{"formula": "adsorbate-free Rh(111)", "case": "surface Rh atom (bonded to 9 Rh, and to C of the adsorbate; 0.1 Å above the adsorbate-free surface's top heavy atom; one of 6 alike) beside reacted W(CO)6 (split into C4O4W (on Rh) and 2 × CO (on Rh)), at a coverage of 1.01/nm²", "xc": "r²SCAN ΔSCF on r²SCAN+rVV10 geometries", "remark": "its lab check passed, but had no case like this; other products may be lower", "Rh 3d5/2 XPS peak position on a Fermi-referenced binding-energy scale calibrated with one measured line [eV]": 306.86, "Rh 3d5/2 chemical shift referenced to the substrate's own Rh 3d5/2 line [eV]": -0.36, "Rh 3d5/2 XPS shift due to initial-state effects, measured from the substrate's own peak [eV]": -0.49, "final-state (screening) contribution to the Rh 3d5/2 binding energy shift from the substrate line [eV]": 0.13}